Formula  System  Theory  Remark  Result
F-terminated m-HfO₂(-111) (18.3 F nm⁻²)  C atom (bonded to 2 O and C) of intact adsorbed EtCOOH, 0.76 nm⁻² coverage  HSE06 ΔSCF on r2SCAN+rVV10 geometries  not checked against measurements; the surface is metastable, as it has a lower form; a bond of the surface opens; less sure, as electrons probably drifted into a level that the hole pulls down  C 1s core-level shift relative to C bonded to 2 O and C in gas-phase EtCOOH 1.16 eV
amorphous InGaZnO4 with 6.9 OH per nm²  C atom (in C12H29N3Ta; bonded to 2 H, N and C; one of 4 alike) of the adsorbed product of the step O-H* + Ta(NtBu)(NEt2)3 → O-Ta(NtBu)(NEt2)2* + HNEt2, coverage 0.86 per nm²  r2SCAN ΔSCF on r2SCAN+rVV10 geometries  not checked against measurements; one small patch, and a learned potential made the glass; the surface is metastable, as it has a lower form; the product may have lower forms  core-level C 1s binding-energy shift (relative to C bonded to 2 H, N and C in gaseous Ta(NtBu)(NEt2)3, a mean over 6 such atoms) -0.57 eV; initial-state part of the C 1s shift (relative to C bonded to 2 H, N and C in gaseous Ta(NtBu)(NEt2)3, a mean over 6 such atoms) 0.28 eV; final-state (screening) part of the C 1s shift (relative to C bonded to 2 H, N and C in gaseous Ta(NtBu)(NEt2)3, a mean over 6 such atoms) -0.85 eV
pristine β-Si₃N₄(0001)  C atom (bonded to 3 H and N; C-N 1.47 Å; one of 9 alike) of intact adsorbed Ta(NMe2)5, 0.67 nm⁻² coverage  HSE06 ΔSCF on r2SCAN+rVV10 geometries  not checked against measurements; the surface is metastable, as it has a lower form; at best metastable, as a reacted form is lower  ΔBE(C 1s) referenced to C with 3 H neighbors and one N neighbor in gaseous Ta(NMe2)5 0.92 eV
Si(100)-(2×1), with one H on each dimer atom  C atom (in C5H12CuNO; bonded to 3 H and C) of the adsorbed product of the step Si-H* + Cu(dmap)2 → Si-Cu(dmap)* + Hdmap (dmap = 1-dimethylamino-2-propoxo), coverage 0.85 per nm²  r2SCAN ΔSCF on r2SCAN+rVV10 geometries  not checked against measurements; the product may have lower forms  C 1s chemical shift referenced to the carbon atom bonded to 4 H in the free CH₄ molecule -1.64 eV; initial-state contribution to the C 1s core-level shift relative to C bonded to 4 H in gas-phase CH₄ 0.44 eV; final-state effect on the C 1s core-electron binding energy shift from C bonded to 4 H in gaseous CH₄ -2.08 eV
bare α-Al2O3(1-102)  C atom (in C5H7O2; bonded to H and 2 C) of reacted acetylacetone (enol) (split into C5H7O2 (on Al) and H (on O)), coverage 0.82 per nm²  r2SCAN ΔSCF on r2SCAN+rVV10 geometries  not checked against measurements; other products may be lower  C 1s core-level shift (CLS) referenced to the C with H and 2 C as bonded neighbors in an isolated Hacac molecule -0.56 eV; initial-state part of the C 1s shift (relative to C bonded to H and 2 C in gaseous Hacac) 0.42 eV; final-state (screening) part of the C 1s shift (relative to C bonded to H and 2 C in gaseous Hacac) -0.98 eV
Mo(110)-(2×1) with 0.5 ML of O in threefold hollow sites  C atom (in C2H6N; bonded to 3 H and N; one of 2 alike) of reacted Hf(NMe2)4 (split into C6H18HfN3 (on Mo and O) and C2H6N (on Mo)), 0.89 nm⁻² coverage  RPBE ΔSCF on r2SCAN+rVV10 geometries  not checked against measurements; other products may be lower  core-level C 1s binding-energy shift (relative to C bonded to 3 H and N in gaseous Hf(NMe2)4, a mean over 8 such atoms, after adding the adsorbate-free surface's work function) -0.72 eV
SiO₂ on a 4H-SiC(11-20) substrate  C atom (bonded to 1 C at 1.57 Å and 3 Si at 1.93 to 1.95 Å; 1.7 Å from the defect's centre; 3.9 Å into the 4H-SiC from the interface) at a Si vacancy (charge +1; spin moment 1 μB; 5.3 Å into the 4H-SiC from the interface) in a stack  HSE06 ΔSCF  atoms' shifts narrowly missed their lab check; one small model of the interface; the mean of any spin-split line; atoms move off their sites  C 1s core-level shift relative to the mean binding energy inside defect-free 4H-SiC 1.24 eV
bare (10-10) face of AlN  C atom (bonded to 3 H and C; one of 2 alike) of intact adsorbed Ru(EtCp)2, 0.59 nm⁻² coverage  HSE06 ΔSCF on r2SCAN+rVV10 geometries  not checked against measurements; partly dissociated, with a bond stretched by over 18%  core-level C 1s binding-energy shift (relative to C bonded to 3 H and C in gaseous Ru(EtCp)2) 0.00 eV
OH-terminated α-cristobalite SiO₂(101) bearing 4.9 single Si–OH groups per square nanometer  C atom (in C12H29O4Zr; bonded to H, O and 2 C; C-O 1.40 Å, C-C 1.52 Å; one of 3 alike) of reacted Zr(OiPr)4 (turned into C12H29O4Zr (with H from the slab, on O)), 0.61 nm⁻² coverage  HSE06 ΔSCF on r2SCAN+rVV10 geometries  not checked against measurements; other products may be lower  core-level C 1s binding-energy shift (relative to C bonded to H, O and 2 C in gaseous Zr(OiPr)4) -0.37 eV
clean Ru(0001)  C atom (bonded to 3 H and Hf, and to 3 Ru of the surface) of intact adsorbed HfCp2Me2, 0.99 nm⁻² coverage  RPBE ΔSCF on r2SCAN+rVV10 geometries  not checked against measurements; partly dissociated, with a bond stretched by over 18%  core-level C 1s binding-energy shift (relative to C bonded to 3 H and Hf in gaseous HfCp2Me2, after adding the adsorbate-free surface's work function) 1.36 eV
hydroxylated (0001) surface of wurtzite ZnO with 5.6 bridging OH groups per nm²  C atom (in C4H13N2OSn; bonded to 3 H and N; one of 4 alike) of the adsorbed product of the step O-Sn(NMe2)3* + H2O → O-Sn(NMe2)2(OH)* + HNMe2 (earlier: Sn(NMe2)4 binds at O-H and loses NMe2 as HNMe2), 0.92 nm⁻² coverage  PBEsol ΔSCF on r2SCAN+rVV10 geometries  not checked against measurements; the slab has an unscreened polarization field; the product may have lower forms  C 1s CLS w.r.t. C coordinated to 3 H and 1 N in a free Sn(NMe2)4 molecule -2.18 eV
cubic diamond (C)  substitutional Be dopant, charge -2, atom: C with 3 C at 1.51 Å and 1 Be at 1.64 Å, 1.6 Å from the defect  r2SCAN ΔSCF  such values missed their lab check; one k-point can split like atoms by about 0.3 eV  EB(C 1s) − EB(C 1s, perfect crystal) -4.22 eV; initial-state term of ΔEB(C 1s) (defective minus perfect crystal) -4.35 eV; final-state contribution to the C 1s core-level shift relative to the perfect crystal 0.13 eV
clean Pd(111)  C atom (in C2H5Al; bonded to 2 H, C and Al) of reacted AlEt3 (split into C2H5Al (on Pd) and 2 × C2H5 (on Pd)), 0.95 nm⁻² coverage  r2SCAN ΔSCF on r2SCAN+rVV10 geometries  not checked against measurements; other products may be lower  core-level C 1s binding-energy shift (relative to C bonded to 2 H, C and Al in gaseous AlEt3, after adding the adsorbate-free surface's work function) -0.65 eV; initial-state part of the C 1s shift (relative to C bonded to 2 H, C and Al in gaseous AlEt3, after adding the adsorbate-free surface's work function) 1.39 eV; final-state (screening) part of the C 1s shift (relative to C bonded to 2 H, C and Al in gaseous AlEt3, after adding the adsorbate-free surface's work function) -2.04 eV
W(110)-(2×1) with 0.5 ML of O in threefold hollow sites  C atom (in C2H6N; bonded to 3 H and N; one of 2 alike) of the adsorbed product of the step Hf(NMe2)4 → Hf(NMe2)3* + NMe2*, 0.88 nm⁻² coverage  r2SCAN ΔSCF on r2SCAN+rVV10 geometries  not checked against measurements; the product may have lower forms  core-level C 1s binding-energy shift (relative to C bonded to 3 H and N in gaseous Hf(NMe2)4, a mean over 8 such atoms, after adding the adsorbate-free surface's work function) -0.59 eV; initial-state part of the C 1s shift (relative to C bonded to 3 H and N in gaseous Hf(NMe2)4, a mean over 8 such atoms, after adding the adsorbate-free surface's work function) 1.61 eV; final-state (screening) part of the C 1s shift (relative to C bonded to 3 H and N in gaseous Hf(NMe2)4, a mean over 8 such atoms, after adding the adsorbate-free surface's work function) -2.20 eV
(0001) face of hexagonal-phase La₂O₃ after hydroxylation, with OH at an areal density of 10.0 nm⁻²  C atom (bonded to 2 O and C, and to O of the surface) of intact adsorbed acetic acid, 0.83 nm⁻² coverage  PBEsol ΔSCF on r2SCAN+rVV10 geometries  not checked against measurements; one of several forms of this termination; the surface is metastable, as it has a lower form; at best metastable, as a reacted form is lower; a bond of the surface opens; a little less sure, as it converged slowly  C 1s core-electron binding energy shift (ΔCEBE) relative to C bound to 2 O and C in an isolated AcOH molecule -2.68 eV
bare 4H-polytype SiC(11-20)  C atom (in C2H6Ga; bonded to 3 H and Ga; one of 2 alike) of reacted GaMe3 (split into C2H6Ga (on C) and CH3 (on Si)), 0.93 nm⁻² coverage  PBEsol ΔSCF on r2SCAN+rVV10 geometries  not checked against measurements; other products may be lower  C 1s binding energy shift with respect to C bound to 3 H and one Ga in gaseous trimethylgallium -0.61 eV
Ge(100)-p(2×2) (clean, buckled dimers)  C atom (bonded to H, N and 2 C; one of 2 alike) of intact adsorbed SiH3(NiPr2), 0.78 nm⁻² coverage  HSE06 ΔSCF on r2SCAN+rVV10 geometries  not checked against measurements  core-level C 1s binding-energy shift (relative to C bonded to H, N and 2 C in gaseous SiH3(NiPr2)) -0.39 eV
clean (100) facet of the cubic polymorph of TaN (distorted structure)  C atom (bonded to 2 H, N and C; one of 4 alike) of intact adsorbed SiH2(NEt2)2, 0.65 nm⁻² coverage  r2SCAN ΔSCF on r2SCAN+rVV10 geometries  not checked against measurements; the thin slab distorts; the surface is metastable, as it has a lower form; the slab is probably too thin, so it may be 0.4 eV off; the hole is probably overscreened in this small cell  core-level C 1s binding-energy shift (relative to C bonded to 2 H, N and C in gaseous SiH2(NEt2)2, after adding the adsorbate-free surface's work function) -1.05 eV; final-state (screening) part of the C 1s shift (relative to C bonded to 2 H, N and C in gaseous SiH2(NEt2)2, after adding the adsorbate-free surface's work function) -1.88 eV
amorphous Ta₂O₅ with a surface OH density of 4.7 nm⁻²  C atom (in C2H3O2; bonded to 2 O and C) of reacted acetic acid (split into C2H3O2 (on Ta) and H (on O)), 0.79 nm⁻² coverage  r2SCAN ΔSCF on r2SCAN+rVV10 geometries  not checked against measurements; one small patch, and a learned potential made the glass; the surface is metastable, as it has a lower form; other products may be lower  C 1s core-electron binding energy shift (ΔCEBE) relative to C bound to 2 O and C in an isolated AcOH molecule -2.01 eV; initial-state contribution to the C 1s core-level shift relative to C bonded to 2 O and C in gas-phase AcOH -0.25 eV; C 1s BE shift due to final-state effects (ref. C bound to 2 O and C in AcOH vapour) -1.76 eV
anatase TiO₂(001) hydroxylated to 4.7 terminal OH groups/nm²  C atom (in C6H16N2Ti; bonded to 3 H and C; one of 2 alike) of the adsorbed product of the step O-H* + O-Ti(NEtMe)3* → (O)2Ti(NEtMe)2* + HNEtMe (earlier: Ti(NEtMe)4 binds at O-H and loses NEtMe as HNEtMe), 0.78 nm⁻² coverage  PBEsol ΔSCF on r2SCAN+rVV10 geometries  not checked against measurements; the real surface's full reconstruction is left out; the product may have lower forms  core-level C 1s binding-energy shift (relative to C bonded to 3 H and C in gaseous Ti(NEtMe)4) 0.27 eV
bare Pt(111)  C atom (in C2H5; bonded to 2 H and C, and to Pt of the surface; one of 2 alike) of reacted GaEt3 (split into C2H5Ga (on Pt) and 2 × C2H5 (on Pt)), coverage 0.94 per nm²  PBEsol ΔSCF on r2SCAN+rVV10 geometries  not checked against measurements; other products may be lower  core-level C 1s binding-energy shift (relative to C bonded to 2 H, C and Ga in gaseous GaEt3, after adding the adsorbate-free surface's work function) -0.41 eV
(010)-oriented β-Ga₂O₃ with a hydroxylated surface (terminal OH: 5.8 × 10¹⁴ cm⁻², bridging OH: 5.8 × 10¹⁴ cm⁻²)  C atom (in C9H17N2Zr; bonded to H, 2 C and Zr; one of 5 alike) of the adsorbed product of the step O-H* + ZrCp(NMe2)3 → O-Zr(C5H5)(NMe2)2* + HNMe2, 0.73 nm⁻² coverage  HSE06 ΔSCF on r2SCAN+rVV10 geometries  not checked against measurements; the product may have lower forms  carbon 1s core-level binding-energy shift relative to carbon bonded to H, 2 carbon and Zr in gaseous cyclopentadienyltris(dimethylamino)zirconium -0.27 eV
bare (100) face of TiN  C atom (in C2H5Zn; bonded to 2 H, C and Zn) of the adsorbed product of the step ZnEt2 → ZnEt* + Et*, 0.86 nm⁻² coverage  r2SCAN ΔSCF on r2SCAN+rVV10 geometries  not checked against measurements; the product may have lower forms  core-level C 1s binding-energy shift (relative to C bonded to 2 H, C and Zn in gaseous ZnEt2, after adding the adsorbate-free surface's work function) -2.82 eV; initial-state part of the C 1s shift (relative to C bonded to 2 H, C and Zn in gaseous ZnEt2, after adding the adsorbate-free surface's work function) -0.44 eV; final-state (screening) part of the C 1s shift (relative to C bonded to 2 H, C and Zn in gaseous ZnEt2, after adding the adsorbate-free surface's work function) -2.38 eV